Computed values

bare Ir(111), C atom (in CH2O; bonded to 2 H and O, and to Ir of the surface) of the adsorbed product of the step OMe* → H2C=O* + H* (earlier: OMe is adsorbed alone), coverage 0.98 per nm² by r2SCAN on r2SCAN+rVV10 geometries (remark: the product may have lower forms) → Bader effective charge of carbon in the ground state 0.33 e, QTAIM charge of C in the presence of the core hole, including the hole's charge -0.54 e, Bader electron gain ΔN of the adsorbate in response to core ionization (overestimates the transferred charge) 0.81
silicon in No. 194, hexagonal-diamond structure, in tension along [0001], other stresses relaxed by r2SCAN → lateral strain ε_lat parallel to [21̄1̄0] at 1% axial extension -0.1 %, lateral strain ε_lat parallel to [21̄1̄0] at 2.5% axial extension -0.3 %, lateral strain ε_lat parallel to [21̄1̄0] at 5% axial extension -0.6 %, lateral strain ε_lat parallel to [21̄1̄0] at 7.5% axial extension -0.8 %, lateral strain ε_lat parallel to [21̄1̄0] at 10% axial extension -1.0 %, lateral strain ε_lat parallel to [21̄1̄0] at 12.5% axial extension -1.1 %
an O vacancy with added F near the interface of amorphous ZrO2 on amorphous Al2O3, 1.9 Å into the amorphous Al2O3 from interface 1 by r2SCAN (remark: one site in one model; a lower structure may be missing; not checked against measurements) → fluorine binding energy (positive when bound, relative to the free atom) for E_F at the top of the valence band of amorphous ZrO₂ 2.69 eV, energy released on binding a free F atom, with the Fermi level at mid-gap of amorphous ZrO₂ 4.69 eV
wurtzite BeO in P63mc, Na migration by the interstitial mechanism, path: the lowest for long-range travel within one plane, charge +1 by PBEsol (remark: not checked against measurements) → migration barrier 0.47 eV, migration volume (positive if pressure raises the barrier) 0.1 Å^3, biaxial strain sensitivity of the activation energy for migration, (001) plane, tension positive 94 meV/%, change in migration barrier per unit tensile strain, uniaxial stress along [100] 35 meV/%
pristine (100) face of MgO, ordered monolayer of the thiol C18H38S (R-SH → RS* + H*, R = octadecyl, H* on a surface anion), molecular coverage 3.79 nm⁻², 1 per periodic cell by rev-vdW-DF2 (remark: this kind of calculation missed its lab check; protons moved, so the layer isn't quite the equation's product) → monolayer thickness d between the uppermost atoms of the uncoated substrate and of the molecules, neglecting H 17.7 Å
near-interface Zn_Si in a-SiO₂/a-InGaZnO₄ (model 2), site in the amorphous SiO₂ film, 1.6 Å off interface 2, CN = 4 (O) by HSE06 (remark: one site in one model; includes a wider rearrangement of the stack; involves a charge at which the stack's own anions bond to each other; not converged with the cell's size; this method missed its lab check) → spacing of the (q/q−1) and (q+1/q) charge transition levels, U_eff = ε(q/q−1) − ε(q+1/q), at q = +1 0.87 eV, spacing of the (q/q−1) and (q+1/q) charge transition levels, U_eff = ε(q/q−1) − ε(q+1/q), at q = 0 0.26 eV
a-InGaZnO (In:Ga:Zn = 3:2:1), Zn atom (bonded to 4 O; 3.93 Å from the defect) at interstitial H (charge +1; as a hydroxyl; nearest metals Ga at 2.3 Å, Zn at 2.5 Å, Ga at 2.7 Å, In at 2.7 Å and Ga at 3.0 Å) by r2SCAN (remark: not checked against measurements; a learned potential made the glass; without the cell's charged background, about 0.2 eV higher per unit of positive charge; with the core hole its sign may differ) → initial-state Zn 1s core-level binding energy shift relative to the Zn average in the defect-free film 0.34 eV, initial-state Zn 1s core-level binding energy shift relative to the same atom in the defect-free structure 0.12 eV
B-tantala, Co on the Ta site (Co_Ta) by HSE06 (remark: a further charge may be stable; this method missed its lab check) → most positive thermodynamically stable charge state 6 e, lowest charge state that is stable -3 e
antipolar orthorhombic Pbca HfO₂ with cation fractions of 6.25% strontium and 6.25% molybdenum, zero stress, one Hf₂₈Sr₂Mo₂O₆₄ special quasirandom structure (SQS) by r2SCAN+rVV10 → cell volume normalised by the number of cation sites 33.35 Å^3
normal spinel magnesium aluminum oxide, Fe interstitial (Feᵢ), at the chemical-potential limit giving the lowest formation energy, Δμ(Fe) = 0 eV (elemental reference) by r2SCAN with HSE06 band edges (remark: a lower state may be missing; the defect may not keep this charge in a larger cell; an unsure finite-size correction; not checked against measurements) → E_f(q = +5, E_F = E_VBM) -4.97 eV
ligand redistribution RhF₆(g) + SiCl₄(g) → RhClF₅(g) + SiCl₃F(g) by ωB97M-V//ωB97X-D3(BJ) (remark: not checked against measurements) → relative enthalpy of the transition state at 298 K, quartet path, step 2/2, versus separated reactants -82.9 kJ mol⁻¹
clean C54-TiSi₂(001), S atom (bonded to 2 Si and Ti of the surface) of reacted SF4 (split into S (on Si and Ti), 3 × F (on Ti) and F (on Si and Ti)), areal coverage of 0.64 per square nanometer by r2SCAN ΔSCF on r2SCAN+rVV10 geometries (remark: not checked against measurements; the thin slab distorts; the surface is metastable, as it has a lower form; other products may be lower) → E_B(S 2p3/2) + Φ(adsorbate-free surface) − E_B(S 2p3/2 of S bonded to 4 F in gas-phase SF₄) -11.50 eV, initial-state S 2p3/2 binding energy shift (vs. S bound to 4 F in gaseous SF₄, work function of the adsorbate-free surface added) -7.03 eV, final-state (FS) term of the S 2p3/2 CLS (ref. S bound to 4 F in SF₄ gas, adsorbate-free surface WF added) -4.47 eV
Cu substituting on the Si site at the (211) twin interface in C11b-type MoSi₂, solute swapped for a Si atom 1.2 Å from the plane of the boundary, one per 0.85 nm² of boundary area by r2SCAN (remark: not checked against measurements) → segregation energy from substitutional solution in the MoSi₂ bulk (negative when the solute is bound) -0.50 eV
InGaZnO₄ glass, reaction Ga-O + NH3 → Ga-NH2 + H-O of one molecule with one Ga-O bond, for a representative 1.84 Å bond between the Ga under attack (bound to 4 O) and the leaving-group O (bound to 2 Ga and 1 Zn, at 111° and 113° to the bond) by r2SCAN on r2SCAN+rVV10 geometries (remark: the same calculation in r2SCAN+rVV10 missed its lab check on reaction energies; a learned potential made the glass; other bonds change too; the search is unsure in glasses with a metal; the attacked bond doesn't fully break) → ΔE_rxn (vs. free molecule + empty glass, negative = favourable) 2.14 eV
tetragonal SrTiO3 in I4/mcm, Mo on Ti's site, charge -1, spin 3/2, about C4h symmetry, nucleus: Ti with 6 O at 1.88 to 1.99 Å, 3.9 Å from the atom with the most spin, mean of 6 alike by PBEsol on HSE06 geometries (remark: hardly checked against measurements for such a metal; some of the distortion may be the host's own; the orbital term is left out, and may be large) → A_dip(⁴⁷Ti) (A∥ = A_iso + 2A_dip) -0.30 MHz
the reaction MoI4* → MoI3* + I* on Mo(110) precovered with 10.7 H per nm², 1.12 nm² cell by r2SCAN+rVV10//rev-vdW-DF2 (remark: the same calculation in rev-vdW-DF2 missed its lab check on clean surfaces' barriers; the barrier may be too high, as the path starts above the reactants' lowest state; any barrier to entering the layer is left out) → E_a,app (from the gas-phase reactant) -5.01 eV
delta-titanium mononitride, vacancy on the Ti sublattice adjacent to vanadium on the Ti site, at the energy minimum of the migration path by RPBE (remark: not checked against measurements) → local moment of the impurity atom 0.9 μ_B, change in total magnetic moment due to the defect 0.8 μ_B
initially clean diamond(100)-(2×1) with symmetric dimers after adsorption of 2.0 Cl atoms per nm², removal of one surface atom as CCl2(g), simulation cell with a 1.01 nm² cross-section parallel to the surface by rev-vdW-DF2//r2SCAN+rVV10 (remark: not checked against measurements; an upper bound; its electronic state is in doubt; r2SCAN+rVV10's magnetism here may be an artefact) → energy of removal at the most favourable site found, using surface ligands where any are needed 9.27 eV
hexagonal lanthana in No. 164, Sb on the La site (Sb_La), charge -1, spin 1/2, about Cs symmetry, nucleus: Sb with 3 O at 2.04 to 2.17 Å, part of the defect and with the most spin by r2SCAN on HSE06 geometries (remark: this charge is never the stable one; the isotropic part lacks core polarization; in a test radical the isotropic part was over 25% off the all-electron value) → ¹²¹Sb Fermi contact hyperfine constant 116 MHz, anisotropic ¹²¹Sb hyperfine constant b (A∥ = a + 2b) 384 MHz
2H-molybdenum diselenide, Pd on the Mo site (Pd_Mo) by r2SCAN+rVV10 → Q_Bader(Pd), q = -1 0.13 e
non-crystalline In-Ga oxide of metal composition In:Ga = 3:1, In atom (bonded to 7 O; 3.17 Å from the defect) at interstitial H (charge -1; as H on metal; nearest metals In at 1.9 Å, In at 2.0 Å, Ga at 2.7 Å, In at 3.2 Å and In at 3.2 Å) by r2SCAN (remark: such values missed their lab check, which had only other elements; a learned potential made the glass; usually not the lowest form at this charge; includes a lasting rearrangement of the glass) → quadrupole coupling constant C_Q of ¹¹⁵In 159 MHz, quadrupole asymmetry parameter η 0.69
aqueous cleavage of the In-O bond of [In(OH)3-OSi(OH)3]⁻ (a cluster model of a silicate of In) by HF with H3O⁺, microsolvated by 3 additional H2O, c(preassociated etchant) = 1 mol/L, entering ligand first adds to the metal center by ωB97M-V/C-PCM//B3LYP-D4 (remark: this method missed its lab check; includes the metal's uptake of water; the metal may hold too few waters; forms with a further bridge, which can be much lower, were left out) → Gibbs energy ΔG of the post-reactive complex relative to the reactants at infinite separation (25 °C) -120.7 kJ mol⁻¹
amorphous SiO₂ with a free OH surface concentration of 1.4 × 10¹⁴ cm⁻², recoil ejection of Si from the surface, Si atom 1.27 Å below the topmost atom, with 4 Si-O bonds to the surface, 23.43 eV recoil along the outward surface normal, 1.45 nm² cell, 0 K, single trajectory by r2SCAN molecular dynamics (remark: a learned potential made the glass) → Si height change z(43.38 fs) − z(0) 3.53 Å, Si height change z(55.38 fs) − z(0) 4.00 Å, Si height change z(71.88 fs) − z(0) 4.54 Å, Si height change z(88.38 fs) − z(0) 5.01 Å
β-Si₃N₄(0001) with NH₂ and NH coverages of 6.0 and 6.0 nm⁻², band of the rock of CH3 bonded to Si (mixed with the antisymmetric Si-C stretch of CH3 bonded to Si; the 3rd highest in wavenumber of 3 such; one mode per cell) at the reacting site after the step N-H* + SiMe3Cl → N-SiMe2Cl* + CH4, cell covering 1.5 square nanometres by rev-vdW-DF2 (remark: not checked against measurements; the product may have lower forms) → absolute IR intensity A per cell (E-field perpendicular to the surface) 0.6 km/mol
monoclinic gallium(III) oxide, Zn–Cl complex (Zn_Ga–Cl_O), charge +1, spin 1/2, on the Ga site with 4 O at a mean 1.84 Å and the O site with 3 Ga at a mean 1.91 Å, about C1 symmetry, nucleus: Zn with 3 O at 1.84 to 1.93 Å and 1 Cl at 2.31 Å, part of the defect, 1.93 Å from the atom with the most spin by HSE06 (remark: the isotropic part lacks core polarization) → a_iso(⁶⁷Zn) -12.6 MHz, axial hyperfine parameter b(⁶⁷Zn) (where A∥ = a + 2b) -0.77 MHz
Si2N2O on Si(001), N atom (bonded to 2 Si at 1.66 to 1.69 Å with an angle of 138°; 3.5 Å from the defect's centre; 0.3 Å into the Si from the interface) at an N vacancy (charge -1; 3.2 Å into the amorphous Si2N2O from the interface) in a stack by PBEsol ΔSCF on HSE06 geometries (remark: atoms' shifts narrowly missed their lab check; one small model of the interface) → ΔE_B(N 1s) relative to the same atom in the defect-free system -2.29 eV, initial-state N 1s binding energy shift relative to the same atom in the defect-free structure -1.92 eV, final-state component of the N 1s CLS vs. the same atom in the defect-free cell -0.37 eV
non-crystalline Ga-Zn oxide of metal composition Ga:Zn = 5:1, O atom (bonded to 3 Ga; 2.58 Å from the defect) at interstitial H (charge -1; as H on metal; nearest metals Zn at 1.7 Å, Ga at 1.7 Å, Ga at 2.6 Å, Ga at 2.6 Å and Ga at 3.3 Å) by LAK on r2SCAN geometries (remark: such values missed their lab check; a learned potential made the glass; usually not the lowest form at this charge) → C_Q(¹⁷O) 6.30 MHz
non-crystalline In-Zn oxide of metal composition In:Zn = 1:2, Zn atom (with a share of the trapped electrons; neighbours O at 1.95, 2.01 and 2.05 Å; nearest metal In at 2.56 Å; 4.64 Å from the defect) at interstitial H (charge -1; as a hydroxyl; nearest metals Zn at 2.5 Å, Zn at 2.7 Å, In at 2.8 Å, Zn at 2.8 Å and In at 3.1 Å) by r2SCAN (remark: not checked against measurements; a learned potential made the glass; it may ionize in a larger cell; metals trap two of the electrons, and in HSE06 such forms are almost never as stable as charge +1; includes a lasting rearrangement of the glass; without the cell's charged background, about 0.2 eV higher per unit of positive charge; with the core hole its sign may differ) → initial-state Zn 1s core-level binding energy shift relative to the Zn average in the defect-free film 0.83 eV, initial-state Zn 1s core-level binding energy shift relative to the same atom in the defect-free structure 0.46 eV
ZnF₂(110) with one added ZnF₂ unit, ligand transfer F* + SiHCl(CH3)2 → Cl* + SiHF(CH3)2, which hands Cl to the added Zn atom (originally bonded to 5 F), simulation cell with a 1.65 nm² cross-section parallel to the surface by transition-state theory on rev-vdW-DF2//r2SCAN+rVV10 (remark: r2SCAN+rVV10 missed its lab check on barriers) → log10 of the surface reaction rate constant in s⁻¹ at 150 °C, from the adsorbed state 6.4, log10 of the surface reaction rate constant in s⁻¹ at 250 °C, from the adsorbed state 7.6, log10 of the surface reaction rate constant in s⁻¹ at 350 °C, from the adsorbed state 8.5
single Re atom adsorbed on Au(111) by r2SCAN+rVV10 → minimum adatom–Au distance in the ground-state adsorption geometry 2.61 Å, perpendicular height over the clean surface's highest atom, in the most favorable site 1.86 Å, atoms-in-molecules (AIM) charge at the lowest-energy site 0.53 e, magnitude of the adatom's Hirshfeld magnetic moment (spin only) at the lowest-energy site 4.00 μ_B, relative energy of the hcp site with respect to the fcc site 0.045 eV
non-crystalline In-Zn oxide of metal composition In:Zn = 1:5, Zn atom (neighbours O at 1.94, 1.96, 1.99 and 2.07 Å; nearest metal Zn at 2.76 Å; 2.83 Å from the defect) at interstitial H (charge +1; as a hydroxyl; nearest metals In at 2.5 Å, Zn at 2.5 Å, Zn at 2.6 Å, Zn at 2.8 Å and Zn at 2.8 Å) by r2SCAN (remark: not checked against measurements; a learned potential made the glass; includes a lasting rearrangement of the glass; without the cell's charged background, about 0.2 eV higher per unit of positive charge; with the core hole its sign may differ) → initial-state Zn 1s core-level binding energy shift relative to the Zn average in the defect-free film 0.05 eV, initial-state Zn 1s core-level binding energy shift relative to the same atom in the defect-free structure 0.56 eV
amorphous SiO_x (x = 1.5) in a supercell of composition Si₄₄O₆₆, reaction Si-O + H2 → Si-H + H-O of one molecule with one Si-O bond, one typical 1.62 Å bond, attacked Si coordination: 3 O + 1 Si, leaving O coordination: 2 Si, angle at leaving O: 148° by r2SCAN+rVV10 (remark: barely checked against measurements; the glass is a bond-switching model; probably about 0.2 eV too low, to judge by coupled cluster on molecules) → barrier height ΔE‡ relative to the infinitely separated molecule and glass 2.65 eV, E_TS − E(lowest state of the molecule beside the bond) 2.70 eV